First-principles data

intermetallic Sc4Ru2GaSn [R-3m], As dopant on a Sn site, 1 of 4 replaced | DFT (PBEsol) | density of states within about 0.4 eV of the Fermi level: 0.521 states/eV per atom
intermetallic Ta8V8Fe5Co3 [P422] | DFT (PBEsol) | density of states within about 0.4 eV of the Fermi level: 1.230 states/eV per atom | energy of mixing from TaVCo and TaVFe in the P4/nbm structure: 0.448 meV/atom
intermetallic Ta3W4 [I4/mmm], neutral vacancy on the Ta sublattice (8-fold site), 35-atom simulation cell | r2SCAN+SOC | density of states within about 0.4 eV of the Fermi level: 0.688 states/eV per atom
intermetallic Gd4RhIn [F-43m] | r2SCAN meta-GGA | density of states within about 0.4 eV of the Fermi level: 0.870 states/eV per atom | spin polarisation near the Fermi level: 11.73 % | shear modulus (Hill average): 26.41 GPa | Young's modulus (Hill average): 69.16 GPa | elastic constant C11: 96.86 GPa | elastic constant C12: 42.22 GPa
intermetallic Sc4Au3In [R-3m] | HSE06 hybrid DFT | density of states within about 0.4 eV of the Fermi level: 0.514 states/eV per atom
V3Al2C (vanadium aluminum carbide) [P4132] | SOGGA11 | density of states within about 0.4 eV of the Fermi level: 0.546 states/eV per atom
TaW3SSe7 [Cm], neutral W-on-Se antisite defect (site 1 of 7), 24-atom simulation cell | GFN1-xTB (tight binding) | density of states within about 0.4 eV of the Fermi level: 0.359 states/eV per atom
intermetallic Fe8Au [C2/m] | HSE06 hybrid DFT | density of states within about 0.4 eV of the Fermi level: 0.400 states/eV per atom | spin polarisation near the Fermi level: -45.60 % | largest spin moment on one atom: 3.091 μB
TiFeSi (titanium iron silicide) [P-62m], neutral vacancy on the Ti sublattice, 27-atom simulation cell | DFT (PBEsol) | density of states within about 0.4 eV of the Fermi level: 0.659 states/eV per atom | spin polarisation near the Fermi level: 9.56 % | net spin moment of the cell: 3.408 μB | largest spin moment on one atom: 0.627 μB
intermetallic Y3AgIn5 [P31m], neutral vacancy on the In sublattice (9-fold site), 27-atom simulation cell | HSE06 hybrid DFT | density of states within about 0.4 eV of the Fermi level: 0.376 states/eV per atom
intermetallic YRhAu2 [P4/mmm], Hf dopant on an Y site, 1 of 8 replaced | HISS | density of states within about 0.4 eV of the Fermi level: 0.186 states/eV per atom
intermetallic Rh6SnPb [Cmmm] | HSE06 hybrid DFT | density of states within about 0.4 eV of the Fermi level: 0.762 states/eV per atom | shear modulus (Hill average): 70.58 GPa | Young's modulus (Hill average): 191.2 GPa | highest zone-centre vibration of the computed cell: 224.0 cm⁻¹ | energy of mixing from Rh3Sn and Rh3Pb in the I4/mmm structure: 1.176 meV/atom | Poisson's ratio (Hill average): 0.355
Mg3Y3IrCuZn [P3], neutral C interstitial, 27-atom simulation cell | BEEF-vdW | density of states within about 0.4 eV of the Fermi level: 0.708 states/eV per atom
SrMo2Si2C [P4/mmm], neutral H interstitial, 24-atom simulation cell | r2SCAN meta-GGA | density of states within about 0.4 eV of the Fermi level: 0.424 states/eV per atom
intermetallic Co3Rh2NiAl6 [Immm] | LDA (VWN) (remark: doubtful: the average over energy may be far from the value at the Fermi level itself, and can even change the other way) | density of states within about 0.4 eV of the Fermi level: 0.480 states/eV per atom
intermetallic PdAu7 [Fm-3m], Ag dopant on an Au site (next to 12 Au), doped with 14.3% silver | OFR2 | density of states within about 0.4 eV of the Fermi level: 0.308 states/eV per atom
intermetallic Mn2Al5 [R-3m], Cr dopant on a Mn site, 1 of 8 replaced | DFT (PBEsol) | density of states within about 0.4 eV of the Fermi level: 0.546 states/eV per atom
In2Te (indium telluride) [P-3m1], Bi dopant on a Te site, 1 of 9 replaced | r2SCAN meta-GGA (remark: doubtful) | density of states within about 0.4 eV of the Fermi level: 0.260 states/eV per atom
WSiC2 [R3m] | r2SCAN meta-GGA | density of states within about 0.4 eV of the Fermi level: 0.391 states/eV per atom
SrLa3Ti4O12 (strontium lanthanum titanium oxide) [Pmm2], neutral vacancy on the La sublattice (site 1 of 3), 40-atom simulation cell | DFT (PBEsol) | density of states within about 0.4 eV of the Fermi level: 0.268 states/eV per atom
intermetallic Hf3WAl8 [R3m] | r2SCAN meta-GGA | density of states within about 0.4 eV of the Fermi level: 0.454 states/eV per atom
intermetallic VMoPtNi [Pmmm], Ti dopant on a vanadium site, 1 of 8 replaced | DFT (PBEsol) | density of states within about 0.4 eV of the Fermi level: 0.850 states/eV per atom
PtPdSi (platinum palladium silicide) [P4/nmm], Ga dopant on a Si site, 1 of 8 replaced | HSE06 hybrid DFT | density of states within about 0.4 eV of the Fermi level: 0.109 states/eV per atom
intermetallic Au6CuAl2 [Fmmm], Pb dopant on an Al site, 1 of 6 replaced | DFT (PBEsol) | density of states within about 0.4 eV of the Fermi level: 0.304 states/eV per atom
VMn2As [Fm-3m] | r2SCAN meta-GGA | density of states within about 0.4 eV of the Fermi level: 0.349 states/eV per atom
intermetallic Ag7AuCuSn2 [Cm] | HSEsol | density of states within about 0.4 eV of the Fermi level: 0.239 states/eV per atom
YScAg4 [P4/mmm], Hf substituting for Y, 1 in 4 | HSE06 hybrid DFT | density of states within about 0.4 eV of the Fermi level: 0.321 states/eV per atom
Ba2ZrRuO6 (barium zirconium ruthenium oxide) [I4/mmm], N dopant on an O site, 1 of 18 replaced | DFT (PBEsol) | density of states within about 0.4 eV of the Fermi level: 0.348 states/eV per atom | spin polarisation near the Fermi level: -38.20 % | net spin moment of the cell: 3.506 μB | largest spin moment on one atom: 1.135 μB
TiMoC (titanium molybdenum carbide) [R3m], S dopant on a C site (site 2 of 2), 1 of 8 replaced | HSE12 | density of states within about 0.4 eV of the Fermi level: 0.399 states/eV per atom
IrGe4 (iridium germanide) [P3121], Sb dopant on an Ir site, 1 of 6 replaced | DFT (PBEsol) | density of states within about 0.4 eV of the Fermi level: 0.308 states/eV per atom
intermetallic FePt2Mn [Cmmm] | HSE06 hybrid DFT | density of states within about 0.4 eV of the Fermi level: 0.180 states/eV per atom | spin polarisation near the Fermi level: 8.90 % | largest spin moment on one atom: 4.358 μB
LaZn3In [C2/m], Cd substituting for Zn (4-fold site), 1 in 18 | DFT (PBEsol) | density of states within about 0.4 eV of the Fermi level: 0.475 states/eV per atom